Calculations on monoclinic SnAu₃Ag (Cm) with r2SCAN+rVV10 (remark: doubtful: it includes the strain energy of another functional's geometry) yield a ΔH_mix relative to Ag₄Sn (I4/m) and Au₄Sn (I4/m) of -33.97 meV per atom.